Calculated properties

DFT-LDA gives Cr2GaGeC [P-6m2] a volume of 11.9 Å³ per atom.
DFT (r2SCAN) gives Zr₁₅SbO₇N₁₇ [P1] a volume of 13.1 Å³ per atom.
DFT (r2SCAN) gives ScTiC [R-3m] a volume of 15.3 Å³ per atom.
r2SCAN+rVV10 predicts that Sr₂Sc₂O₅ [R-3m] has a volume of 13.4 Å³ per atom.
r2SCAN+rVV10 predicts that OsPt₂Sb₂As₂Te₂ [P2₁] has a volume of 20.9 Å³ per atom.
r2SCAN+rVV10 predicts that GdBi₁₅Te₁₅Se₁₆S [P1] has a volume of 31.1 Å³ per atom.
DFT (r2SCAN) gives PdCu₂Zn [P4/mmm] a volume of 12.8 Å³ per atom.
DFT (r2SCAN) predicts that Th₂Ir₂Pt₄Ga [C2/m] has a volume of 18.6 Å³ per atom.
r2SCAN+rVV10 gives chalcopyrite AuInTe₂ a volume of 32.9 Å³ per atom.
r2SCAN+rVV10 gives Hf₁₅N₁₆ [R-3m] a volume of 11.9 Å³ per atom.
DFT (r2SCAN) predicts that LiAlC [Pnma] has a volume of 10.0 Å³ per atom.
r2SCAN+rVV10 predicts that Ga2Sb4O9 [P21] has a volume of 13.6 Å³ per atom.